Task: estimate the r²SCAN result for Rb2BaP2O7 (space group #155).
Answer: hole eff. mass (ab plane) 4.1 m_e

Q: What does r²SCAN+rVV10 give for potassium strontium magnesium chloride (K2SrMgCl6) (space group #14)?
A: The effective hole mass along a direction tilted 16° from the normal to the a–b plane is 6.9 m_e, the hole effective mass at 16 degrees from the crystallographic a direction is 17 m_e and the hole effective mass along the b axis is 20 m_e.

Q: What does r²SCAN+U give for Li2YbVF8 (space group I-4)?
A: The hole eff. mass (ab plane) is 15 m_e.

Q: What does r²SCAN+U give for grattarolaite (Fe3O3(PO4))?
A: The hole eff. mass (ab plane) is 3.1 m_e and the m_h* (∥ c) is 2.0 m_e.

Task: estimate the r²SCAN+rVV10 result for calcium aluminum selenide (Ca2Al2Se5) (space group #164).
Answer: hole eff. mass (ab plane) 0.72 m_e

Q: What does r²SCAN+rVV10 give for In3ICl2 (space group #139)?
A: The hole eff. mass (ab plane) is 0.17 m_e and the m_h* (∥ c) is 2.6 m_e.

Task: estimate the r²SCAN+rVV10 result for C8H14N2O9 (space group #4).
Answer: m*_h (18° off [101]) 2.0 m_e, hole effective mass along the b axis 7.4 m_e and m*_h (25° off [10−1]) 9.9 m_e

Q: What does r²SCAN give for cesium lithium tungsten oxide (CsLiWO4) (space group #9)?
A: The hole effective mass m_h* at 9° from [001] is 5.8 m_e, the hole effective mass at 9 degrees from the direction perpendicular to the bc plane is 7.2 m_e and the hole effective mass along the b axis is 7.3 m_e.